Simulation summary

Task: estimate the PET-OMAD-S (machine-learned potential) result for the (010) facet of PbMgS2 [#59] (14.2 Å thick film).
Answer: E_surf 0.22 J m⁻²

Q: What does DFT-PBEsol give for the (10-10) facet of wurtzite mercury(II) selenide (7.5 Å thick film)?
A: The E_surf is 0.16 J m⁻².